Simulation summary

formula & symmetry & method & remark & energy of mixing from ZnNi2O4 and CdNi2O4 in the Fd-3m structure [meV/atom] \\
\hline
ZnCdNi4O8 & #216 & GGA-PBEsol & doubtful: the cell and its end members may not have kept one structure & 12.61 \\